Computed values

## MgCp2 adsorbed on bare TiN(100), molecularly adsorbed at 0.86 per nm²
r2SCAN+rVV10 results
remark: partly dissociated, with a bond stretched by over 18%
minimum Mg-N distance between adsorbate Mg and surface N: 2.08 Å
maximum adsorption-induced Mg–C bond length change: 2.005 Å
largest C-C bond length change upon adsorption: -0.022 Å